Calculated properties

* amorphous SiO2 with 4.1 OH per nm², carrying the product of O-H* + Mo(PhEt)2 → O-Mo(PhEt)(PhEt·H)*, reaction Mo(PhEt)(PhEt·H)* + H2 → MoH(PhEt)(PhEt·H)* + H* (with that H on an atom that held the fragment), supercell area 1.45 nm², p$_{gas}$ = 10 Pa: transition-state theory on r2SCAN+rVV10 (remark: not checked against measurements; a lower path may exist; a structure isn't fully relaxed; one patch of a glass that a learned potential made; the precursor's own reaction is doubtful; the saddle covers only part of the step; the slab has a lower form) Arrhenius activation energy at 250 °C, relative to the adsorbed state 1.08 eV, log10 A (s⁻¹), reaction from the adsorbed state, 250 °C 11.3, decadic logarithm of the rate coefficient in s⁻¹ for reaction out of the adsorbed state at 250 °C 0.9, log₁₀ of the forward reaction rate per surface site (s⁻¹) at 250 °C, back reaction ignored -6.8